According to HSE06 hybrid DFT, RbRuS2 (No. 15) has a computed band gap of 1.03 eV.